rocksalt MgO, Al–vacancy complex (Al(Mg)–V(Mg)), charge +1, spin 1, about C2v symmetry, nucleus: Mg with 6 O at 2.05 to 2.14 Å, 2.14 Å from the atom with the most spin, mean of 4 alike | DD-PBE0 on HSE06 geometries (remark: the sign means little, as η is near 1) | ²⁵Mg NQCC -3.05 MHz